At the r²SCAN level, antipolar orthorhombic (Pbca) Hf0.5Zr0.5O2 with S on 3.12% of the anion sites (stress-free, one quasi-random Hf16Zr16O62S2 cell) (remark: not checked against measurements) shows an energy relative to the polar Pca21 phase of -19.6 meV per formula unit.